Computed values

Q: What does DD-r²SCAN give for C on the Si site neighboring an O monovacancy in low quartz (SiO2) (in its lowest form at each charge) (remark: depends on the cell's size; not checked against measurements)?
A: The shift per unit pressure of the (-1/-2) defect level measured from the valence band edge, ET − EV is 99 meV/GPa and the pressure coefficient of EC − ε(-1/-2) is 30 meV/GPa.

Task: estimate the HSE result for Pd on the Al site in α-Al2O3 (R-3c) (net spin 2 μB at charge -1 and 1 μB at charge -2).
Answer: trap level Et − Ev (2-/-) 5.73 eV and trap depth Ec − Et (2-/-) 2.39 eV

Q: What does GGA-PBEsol give for the Rh surface vacancy at the fcc Rh (111) surface (ideal cut) (remark: the same calculation in r2SCAN missed its lab check on pure metals' adatoms)?
A: The hopping barrier is 1.56 eV and the activation energy of diffusion, formation plus migration is 2.95 eV.

Task: estimate the RPBE on rescaled rev-vdW-DF2 geometries result for Ir substituting for one Sc atom at a depth of 4.9 Å in Al/Sc-terminated Al3Sc(111) (remark: the same calculation in rev-vdW-DF2 missed its lab check on pure metals).
Answer: formation energy of substitutional Ir on the Sc site (referenced to the elemental solids) 1.17 eV

Q: What does r²SCAN-D4/SMD//B3LYP-D4 give for hydrolytic cleavage of the silicon–germanium bond of the SiGe model compound SiH2(GeH3)-GeH3 facilitated by aqueous H3PO4 (3 further explicit waters, etchant at 1 mol/L, direct path with no adduct) (remark: this method missed its lab check; the change with temperature is unreliable; ωB97M-V's barriers for Ge and SiGe are far above those from measured etch rates)?
A: The log10(k_Eyring/s⁻¹) per bond at 80 °C with 1 mol/L etchant is -8.1 and the log10(k_Eyring/s⁻¹) per bond at 160 °C with 1 mol/L etchant is -6.0.

Q: What does RPBE//rev-vdW-DF2 give for CHC-covered Cu(111) (0.9 nm² cell)?
A: The ΔEf per adsorbate at 1.1 nm^-2 vs. CH4(g) and H2(g), mean is 4.56 eV, the ΔEf per adsorbate at 4.4 nm^-2 vs. CH4(g) and H2(g), mean is 4.61 eV, the ΔEf per adsorbate at 5.5 nm^-2 vs. CH4(g) and H2(g), mean is 4.61 eV, the ΔEf per adsorbate at 6.7 nm^-2 vs. CH4(g) and H2(g), mean is 4.69 eV, the ΔEf per adsorbate at 7.8 nm^-2 vs. CH4(g) and H2(g), mean is 4.72 eV and the ΔEf per adsorbate at 8.9 nm^-2 vs. CH4(g) and H2(g), mean is 4.86 eV.

Q: What does unimolecular rate theory on PBE0-D3(BJ) give for gaseous AlBr2I (10 Pa in 100 Pa of N2) (remark: the same calculation in ωB97M-V missed its lab check on main-group rates)?
A: The log10 of an upper bound on the total one-step unimolecular decomposition rate in s⁻¹ at 100 °C is -30.6, the log10 of an upper bound on the total one-step unimolecular decomposition rate in s⁻¹ at 200 °C is -21.5, the log10 of an upper bound on the total one-step unimolecular decomposition rate in s⁻¹ at 300 °C is -15.7 and the log10 of an upper bound on the total one-step unimolecular decomposition rate in s⁻¹ at 400 °C is -11.7.

Task: estimate the r²SCAN+rVV10 result for a free-standing (111) film of 5 cation layers cut from polar orthorhombic (Pca21) Hf0.5Zr0.5O2 (polar axis c, Hf and Zr in alternate planes, with 3 H2O taken up on each face per 45 Å² cell) (remark: the same calculation in HSE06 missed its lab check; sensitive to the arrangement of H; the k-mesh can miss a band edge).
Answer: IE from the bulk valence band edge (P⁺ face) 5.67 eV and bulk-referenced ionization potential of the negatively polarized surface 7.47 eV

Q: What does LAK on r²SCAN geometries give for an O atom (bonded to 1 In, 1 Ga and 1 Zn; 2.76 Å from the defect) at an O vacancy holding two H (charge 0; as two H on metals; the missing O was bonded to 1 In and 2 Ga; nearest metals Ga at 1.8 Å, In at 2.1 Å, Ga at 2.5 Å, Zn at 3.3 Å and Ga at 3.4 Å) in amorphous indium gallium zinc oxide with an atomic ratio of In:Ga:Zn = 2:3:1 (remark: such values missed their lab check; a learned potential made the glass)?
A: The ¹⁷O NMR quadrupolar coupling parameter C_Q is 5.49 MHz.

Q: What does LAK on r²SCAN geometries give for a Ga atom (bonded to 4 O; 3.57 Å from the defect) at an O vacancy holding two H (charge 0; as two H on metals; the missing O was bonded to 2 In, 1 Ga and 1 Zn; nearest metals Ga at 2.1 Å, In at 2.2 Å, Zn at 2.3 Å, In at 2.5 Å and Zn at 3.2 Å) in a-InGaZnO4 (remark: such values missed their lab check; a learned potential made the glass)?
A: The ⁷¹Ga quadrupolar coupling constant C_Q is -22.0 MHz.

Task: estimate the ωB97M-V//ωB97X-D3(BJ) result for gaseous RhI3⁺ (doublet, rearranged, cation of: rhodium triiodide) (remark: a ground state's spin is unsure).
Answer: electronic energy difference E(quartet) − E(doublet) 0.14 eV

Task: estimate the harmonic transition-state theory on rev-vdW-DF2 result for the dissociation of adsorbed Mo(OH) into adsorbed MoO and H on Mo(110) (remark: this method missed its lab check on barriers).
Answer: base-10 logarithm of the forward reaction rate constant in s⁻¹ at 200 °C 7.4, base-10 logarithm of the forward reaction rate constant in s⁻¹ at 300 °C 8.4, base-10 logarithm of the forward reaction rate constant in s⁻¹ at 400 °C 9.1 and log10 kb (s⁻¹ per site, unit coverages) at 300 °C -1.1

Task: estimate the rev-vdW-DF2 on r²SCAN+rVV10 geometries result for Ti adatom on freestanding pristine 1H-MoS2 monolayer, biaxially stretched by 2% (remark: not checked against measurements; assumes that the spin changes freely).
Answer: energy barrier for passing through the monolayer from the landing site 0.92 eV

Q: What does HSE06 on r²SCAN geometries give for crystalline Si3Ge (P-4m2) with 7.5×10²⁰ cm⁻³ of Te impurities at 6.25% Ge-site occupancy (ordered alloy, periodic array of neutral dopants, at the undoped r2SCAN lattice, no spin-orbit coupling) (remark: not checked against measurements)?
A: The energy of the conduction valley at 0.33 of the way from Γ to Z relative to the band edge (undoped host) is 0.179 eV and the change on doping in the energy of the conduction valley at 0.33 of the way from Γ to Z relative to the band edge is 0.164 eV.

Task: estimate the a collision-limit estimate on CCSD(T)//PBE0-D3(BJ) result for the gas-phase reaction SnCl3(dmae) → SnCl3 + dmae (dmae: 2-dimethylaminoethoxo) (remark: not checked against measurements).
Answer: log10 of the upper-bound first-order rate constant (s⁻¹) in the high-pressure limit at 200 °C -21.3, log10 of the upper-bound first-order rate constant (s⁻¹) in the high-pressure limit at 300 °C -14.0 and log10 of the upper-bound first-order rate constant (s⁻¹) in the high-pressure limit at 400 °C -8.8

Task: estimate the rev-vdW-DF2//r²SCAN+rVV10 result for the etch reaction InF3(s) + 2 Hhfac(g) → InF(hfac)2(g) + 2 HF(g) of bulk solid InF3 (R-3c) (remark: only r2SCAN+rVV10 has a lab check's verdict).
Answer: overall reaction energy per atom removed 1.89 eV

Task: estimate the HSE06-D3//r²SCAN+rVV10 result for ZnEt2 adsorbed on GaN(0001), with OH on three in four of the top Ga atoms and H2O on the rest (coverage 0.95 per nm², intact) (remark: not checked against measurements; the slab has an unscreened polarization field; the surface is metastable, as it has a lower form).
Answer: adsorption energy (negative if bound) -0.61 eV

Q: What does HSE give for a Zr monovacancy in ZrSiO4 (I41/amd) (charge +1, spin 1/2, about C1 symmetry, nucleus: Si with 4 O at 1.60 to 1.70 Å, 1.7 Å from the atom with the most spin) (remark: the state is in doubt; the isotropic part lacks core polarization)?
A: The isotropic part of the ²⁹Si hyperfine tensor is 32.8 MHz and the b(²⁹Si) (A∥ = a + 2b) is -1.04 MHz.

Q: What does DD-RSH-CAM give for Cu on C's site in C (Fd-3m) (remark: this method missed its lab check on levels)?
A: The emission FWHM at 300 K for hole capture in charge state -1 is 0.34 eV.

Task: estimate the HSE06 on r²SCAN geometries result for an O atom (bonded to 4 In at 2.16 to 2.23 Å) (the higher in coupling of 2 such) in amorphous indium gallium zinc oxide with an atomic ratio of In:Ga:Zn = 10:1:1 (defect-free, quenched sample 2) (remark: such values missed their lab check; a learned potential made the glass).
Answer: ¹⁷O NMR quadrupolar coupling parameter C_Q 1.76 MHz

Task: estimate the B3LYP-D4/C-PCM with no outer waters result for the [Sr(H2O)9]²⁺ complex in water (tricapped trigonal prismatic, singlet).
Answer: highest vibrational wavenumber in the harmonic approximation 3852 1/cm

Task: estimate the rev-vdW-DF2 result for HCl on clean Ni(100) (coverage 1.04 per nm², reacted: split into Cl (on Ni) and H (on Ni), 1 Cl-H bond opened) (remark: the same calculation in r2SCAN+rVV10 missed its lab check; other products may be lower).
Answer: reaction energy for chemisorption from the gas, with reaction at the surface (negative = exothermic) -2.16 eV

Q: What does HSE give for oxygen vacancy near the a-Al2O3/a-InGa3Zn2O8 interface (3.0 Å into the amorphous Al2O3 from interface 1, at a site bonded to 3 Al) (remark: one site in one model)?
A: The total spin magnetization in charge state 0 is 0.00 μ_B and the shortest Al-Al distance across the vacancy in charge state 0 is 2.61 Å.

Q: What does optB88-vdW//r²SCAN+rVV10 give for MoCl5 adsorbed on a full inhibitor layer of trimethoxy(phenyl)silane (bound by SiPh(OMe)3 → SiC9H13O3* + ½ H2; 1.3 per nm²), less one molecule per cell, on clean W(110) (1.48 nm² cell) (remark: not checked against measurements)?
A: The adsorption energy for molecular (undissociated) adsorption, negative if favorable is -6.19 eV.

Q: What does PBE0-D3(BJ)//ωB97X-D3(BJ) give for the gas-phase dissociation Bi(vinyl)2 → Bi(vinyl) + C2H3 (remark: not checked against measurements)?
A: The bond strength (BDE, 0 K) is 2.19 eV.

Q: What does r²SCAN with semicore states give for an O atom (bonded to 3 In at 2.09 to 2.17 Å) in amorphous In-Ga mixed oxide with a molar In-to-Ga ratio of 2:1 (defect-free, quenched sample 1) (remark: such values missed their lab check; a learned potential made the glass)?
A: The ¹⁷O NMR quadrupolar coupling parameter C_Q is 3.79 MHz.

Task: estimate the PBEsol on HSE06 geometries result for Ge on Si's site next to interstitial Cr in diamond cubic Si (Fd-3m) (charge +1, spin 5/2, about C2v symmetry, nucleus: Si with 4 Si at 2.35 to 2.36 Å, 4.53 Å from the atom with the most spin, mean of 4 alike).
Answer: net spin within the atom's Voronoi cell 0.011 electrons

Task: estimate the CCSD(T)//PBE0-D3(BJ) result for the gas-phase reaction WO2F2 + SiH4 → WO2HF + SiH3F (remark: not checked against measurements).
Answer: one-step enthalpic barrier at 298 K, measured from the isolated reactants 63.1 kJ mol⁻¹

Q: What does rev-vdW-DF2 give for the conversion of adsorbed TiI4 and adsorbed AlI3 into adsorbed AlI4 and adsorbed TiI3 on Al-terminated Al3Ti(110) (remark: this method missed its lab check; the program warned about an electronic state; close to its periodic image, so may depend on the cell's size; only an estimate, as no saddle converged; further bonds break past the saddle)?
A: The activation barrier from reactants adsorbed at infinite separation is 1.57 eV.

Task: estimate the RPBE//rev-vdW-DF2 result for F* on Si-terminated NbSi2(10-12) (* = surface-bound atom) (remark: the same calculation in rev-vdW-DF2 missed its lab check).
Answer: adsorption energy E_ads (negative = bound) -4.64 eV and formation energy relative to HF(g) and H2(g) -0.95 eV

Q: What does HSE06 on r²SCAN geometries give for a Ga atom (neighbours O at 1.82, 1.85, 1.86 and 1.89 Å; nearest metal Ga at 3.09 Å; 4.36 Å from the defect) at an O vacancy (charge +1; the missing O was bonded to 3 Ga; nearest metals Ga at 1.8 Å, Ga at 2.2 Å, Ga at 2.2 Å, Ga at 2.7 Å and Ga at 3.4 Å) in amorphous In-Ga mixed oxide with a molar In-to-Ga ratio of 1:5 (remark: a learned potential made the glass; this form is never the stable one in HSE06)?
A: The s-projected atomic spin population (PAW sphere) is 0.005 electrons, the atomic p spin population (PAW sphere) is 0.004 electrons and the d contribution to the atomic spin moment inside the PAW sphere is 0.001 electrons.

Q: What does PBEsol ΔSCF on r²SCAN+rVV10 geometries give for a surface O atom (bonded to 3 Ru, and to Si of the adsorbate; 0.4 Å above the adsorbate-free surface's top heavy atom) beside the adsorbed product of the step SiMe3(NMe2) → SiMe3* + NMe2* on Ru(0001) with a quarter monolayer of atomic oxygen adsorbed at hcp hollows in a (2×2) arrangement (coverage 0.99 per nm²) (remark: its lab check passed, but had no case like this; the product may have lower forms)?
A: The binding energy Eb of the oxygen 1s level with respect to the Fermi energy after calibration to one experimental line is 531.00 eV.